RPBE on r2SCAN geometries gives dissolved Cu in Ta2C (P-3m1) (rich limits set by the pure elements or spontaneous vacancies, ignoring other compounds) (remark: the same calculation in r2SCAN missed its lab check) a Q (V_Ta mechanism, equilibrium, Ta-rich, from the most stable site) of 7.37 eV and an activation energy for Ta-vacancy-mediated diffusion at equilibrium under C-rich conditions, referenced to the most stable site of 6.38 eV.